KAl3(SO4)2(OH)6 in R-3m / r2SCAN+rVV10 / cohesion energy 4.82 eV per atom